Computed values

With SevenNet-l3i5 (machine-learned potential), we obtain for Lu6Cu2ZnAg3 [I4mm] an E_f of -0.33 eV atom⁻¹.
Calculations on Ca3MgZn2N2P2 [Pm] with r²SCAN yield an electron band mass of 0.75 mₑ.
Calculations on ZnCN2 [R-3m] with MS0 (remark: doubtful: it includes the strain energy of another functional's geometry) yield an E_f of 0.05 eV atom⁻¹.
With HSE06, we obtain for In2Al3PAs4 [Imm2] (ε_biax = +3% in the (001) plane, all other strains zero) a theoretical Eg of 1.55 eV.